Ni2Ir [C2/m]
functional: r²SCAN
magnitude of the Ni spin magnetic moment with spin-orbit coupling: 0.78 μ_B
magnitude of the Ir spin magnetic moment with spin-orbit coupling: 0.64 μ_B
total spin magnetization with SOC: 2.10 μB per formula unit

Li4GdUO6 [C2]
functional: r2SCAN+U
magnitude of the Gd spin magnetic moment with spin-orbit coupling: 6.81 μ_B
magnitude of the U spin magnetic moment with spin-orbit coupling: 0.83 μ_B

BaCr4Sb2O12 [I4/m]
functional: r2SCAN+U
magnitude of the Cr spin magnetic moment with spin-orbit coupling: 2.39 μ_B

Na2SrNpF8 [I-4m2]
functional: r²SCAN
magnitude of the Np spin magnetic moment with spin-orbit coupling: 2.52 μ_B
total spin magnetization with SOC: 2.88 μB per formula unit

Mn2Ti3Sn(PO4)6 [R3]
functional: r2SCAN+U
magnitude of the Mn spin magnetic moment with spin-orbit coupling: 4.33 μ_B

Mn2VSbO6 [P2_1/c]
functional: r2SCAN+U
magnitude of the Mn spin magnetic moment with spin-orbit coupling: 4.20 μ_B
magnitude of the V spin magnetic moment with spin-orbit coupling: 1.52 μ_B

Y2UPuP4 [P2/m]
functional: r²SCAN
magnitude of the U spin magnetic moment with spin-orbit coupling: 1.99 μ_B
magnitude of the Pu spin magnetic moment with spin-orbit coupling: 4.46 μ_B

UNi5 [F-43m]
functional: r²SCAN
magnitude of the U spin magnetic moment with spin-orbit coupling: 0.46 μ_B
magnitude of the Ni spin magnetic moment with spin-orbit coupling: 0.17 μ_B
total spin magnetization with SOC: 0.15 μB per formula unit

NiIr2Pd [R-3m]
functional: r²SCAN
magnitude of the Ni spin magnetic moment with spin-orbit coupling: 0.57 μ_B
total spin magnetization with SOC: 0.62 μB per formula unit

Ca2PuTiN4 [P2/m]
functional: r²SCAN
magnitude of the Pu spin magnetic moment with spin-orbit coupling: 3.29 μ_B
total spin magnetization with SOC: 3.80 μB per formula unit

Ni15PtAl4 [P4/mmm]
functional: r²SCAN
magnitude of the Pt spin magnetic moment with spin-orbit coupling: 0.34 μ_B
total spin magnetization with SOC: 5.98 μB per formula unit

Ac3Tc2O10 [C2/m]
functional: r²SCAN
magnitude of the Tc spin magnetic moment with spin-orbit coupling: 0.21 μ_B

NiFe2Te2 [Ibam]
functional: r2SCAN+rVV10
magnitude of the Fe spin magnetic moment with spin-orbit coupling: 3.00 μ_B

SrTi2Sb2O [P4/mmm]
functional: r²SCAN
magnitude of the Ti spin magnetic moment with spin-orbit coupling: 0.47 μ_B

NiRh2Ir [Pmmm]
functional: r²SCAN
magnitude of the Ni spin magnetic moment with spin-orbit coupling: 0.71 μ_B
magnitude of the Rh spin magnetic moment with spin-orbit coupling: 0.21 μ_B

Rb2MgHg3F12 [R-3m]
functional: r²SCAN
magnitude of the Hg spin magnetic moment with spin-orbit coupling: 0.22 μ_B
total spin magnetization with SOC: 1.90 μB per formula unit